At the B2GP-PLYP-D3(BJ)//ωB97X-D3(BJ) level, gaseous YCl3(NMe3) (name: trichloro(trimethylamine)yttrium) (remark: not checked against measurements) shows a vertical IE of 10.61 eV, an adiabatic ionization energy (cation is a weakly bound complex of fragments) of 9.10 eV, an EA (adiabatic) of 0.25 eV and a VDE (anion) of 0.78 eV.

At the r²SCAN level, Cd migration by the vacancy mechanism in TaC [Fm-3m] (on C's site, paired with a vacancy of C) (remark: not checked against measurements; activation energies built on it missed their lab check) shows a migration energy for three-dimensional diffusion of 3.12 eV and a maximum saddle-point energy of the dopant-moving jumps, with the lowest dopant–vacancy pair as zero of 2.91 eV.

At the HSE06 ΔSCF on r2SCAN+rVV10 geometries level, a Si atom (in a molecule with no bond to the surface; bonded to H, 2 O and C) of intact adsorbed SiHMe(OEt)2 on α-cristobalite SiO2(101) with 4.9 Q³ silanols/nm² (at a coverage of 0.61/nm²) (remark: not checked against measurements) shows a core-level Si 2p3/2 binding-energy shift (relative to Si bonded to H, 2 O and C in gaseous SiHMe(OEt)2) of 0.60 eV.

At the r²SCAN level, vacancy-assisted Cd migration in copper [Fm-3m] (substituting for Cu, as a complex with a vacant Cu site) shows a Q_Bader(Cd), lowest-energy state of 0.22 e, a m_Cd, lowest-energy state of 0 Bohr magnetons, a ΔV_rel (ground state) of 4.4 Å³ and a shortest Cd-Cu distance in the lowest-energy state of 2.56 angstrom.

According to r²SCAN, C trapped at a vacancy of Hf in hafnium diboride [P6/mmm] (C with 3 B neighbours, host B displaced off lattice sites, vacancy formation included, C from CH4 releasing H2, removed Hf referenced to the pure element) (remark: not checked against measurements) has a solution energy E_sol excluding zero-point energy of 10.16 eV and a heat of solution with zero-point correction of 9.60 eV.

At the RPBE//rev-vdW-DF2 level, N2O adsorbed on Ir(111) precovered with 1.9 (MeCp) per nm² (1.61 nm² cell) (remark: the same calculation in rev-vdW-DF2 missed its lab check on clean surfaces; the clean surface's cell may differ in width) shows a ΔΔE_ads vs. clean surface (positive = weaker binding) of -0.14 eV.

According to DD-PBE0 on HSE06 geometries, interstitial Ru in alpha-Al2O3 [R-3c] (charge 0, spin 1, about S6 symmetry) (remark: the ground state is unsure) has an integrated spin density summed over all Al sites of -0.02 electrons, an integrated spin density summed over all O sites of 0.40 electrons and an integrated spin density summed over all Ru sites of 1.62 electrons.

At the ωB97X-D3(BJ) level, the gas-phase oxidative addition IrCp + NH3 → IrH(NH2)Cp shows a ΔS of reaction at 1 bar and 298 K of -178.4 J/(mol K) and a ΔZPE of reaction of 8.8 kJ/mol.

At the r2SCAN+rVV10 level, the reaction OH* + aniline → NHPh* + H2O (surface group's replacement) on hydroxylated hexagonal La2O3(0001), with 10.0 OH per nm² (1.20 nm² cell) (remark: not checked against measurements) shows a reaction energy for the lowest-energy site found, between separated reactants and separated products of 0.31 eV.

According to r2SCAN on HSE06 geometries, Al-site Sr in aluminum nitride (charge +1, spin 1, about Cs symmetry, nucleus: Sr with 5 N at 2.28 to 2.90 Å, part of the defect, 2.3 Å from the atom with the most spin) (remark: the isotropic part lacks core polarization) has an isotropic hyperfine interaction constant A_iso for ⁸⁷Sr of -16.6 MHz and a ⁸⁷Sr anisotropic hyperfine coupling b (A∥ = a + 2b) of -5.54 MHz.

At the HSE06//r2SCAN+rVV10 level, the removal of one surface atom as SiF4(g) on restructured clean β-Si3N4(0001) after a surface uptake of 6.0 HF nm⁻² (lateral cell area of 1.50 nm²) (remark: not checked against measurements; a rebuilt layer, which a real surface needn't reach; an upper bound) shows an energy required for removal at the least strongly held site found, any ligands being taken from the surface of 8.25 eV.

At the HISS level, Hf-site W neighboring H in an interstitial position in HZO [Pc] (total magnetic moment 1 μB for q = -2 and 0 μB for q = -3, metastable configuration at q = -2) (remark: such values missed their lab check) shows an energy released on relaxing charge state -2 from the equilibrium geometry of charge state -3 to its own of 1.06 eV, a Huang–Rhys factor in charge state -2, starting from the geometry of charge state -3 of 33, an effective harmonic phonon energy of the q = -2 potential energy curve in the -2/-3 configuration coordinate diagram of 26 meV, an energy released on relaxing charge state -3 from the equilibrium geometry of charge state -2 to its own of 1.02 eV, a Huang–Rhys factor in charge state -3, starting from the geometry of charge state -2 of 30 and an effective harmonic phonon energy of the q = -3 potential energy curve in the -2/-3 configuration coordinate diagram of 28 meV.

According to HSE06, O-site C neighboring Hf-site Lu in m-hafnium oxide (lowest-energy configuration for each charge state) (remark: not checked against measurements) has a ΔEf (q = +3, EF = E_VBM) at a hydrostatic volume change ΔV/V0 = -1.5% of 162 meV, a ΔEf (q = +3, EF = E_VBM) at a hydrostatic volume change ΔV/V0 = +1.5% of -209 meV, a change in defect formation energy at -2% biaxial strain in the (001) plane for charge state +3, with the Fermi level at the VBM of 199 meV, a change in defect formation energy at +2% biaxial strain in the (001) plane for charge state +3, with the Fermi level at the VBM of -381 meV, a ΔEf (q = +3, EF = E_VBM) at -1% strain under uniaxial stress along [100] of -17 meV and a ΔEf (q = +3, EF = E_VBM) at +1% strain under uniaxial stress along [100] of 3 meV.

At the RPBE at r2SCAN's lattice level, Ga-site B neighboring H in an interstitial position in gallium arsenide (charge +1, Cs symmetry, local vibrational mode: the 3rd highest of 6) (remark: the structure may be metastable in r2SCAN) shows an ω_harm (64-site cell, 1 k-point) of 531 cm^-1.

At the r2SCAN on HSE06 geometries level, Zr-site Ge neighboring F in an interstitial position in baddeleyite (zirconia) (charge 0, spin 1/2, about C1 symmetry, nucleus: O with 3 Zr at 2.06 to 2.14 Å, 2.49 Å from the atom with the most spin) (remark: a lower, rearranged state exists; in a test radical the isotropic part was over 25% off the all-electron value) shows an isotropic hyperfine parameter a for ¹⁷O of -8.96 MHz and an anisotropic part b of the ¹⁷O hyperfine interaction (A∥ = a_iso + 2b) of -7.54 MHz.

According to RPBE on rescaled r2SCAN geometries, Br trapped at a vacancy of Si in trimolybdenum silicide [Pm-3n] (Br coordinated by 12 Mo) (remark: not checked against measurements; the small cell strains the interstitial, raising its energy) has a binding energy of interstitial bromine to the vacancy excluding ZPE (positive for attraction) of 7.69 eV and a zero-point-corrected vacancy binding energy E_bind of interstitial Br (ZPE from r2SCAN, positive when binding is favorable) of 7.72 eV.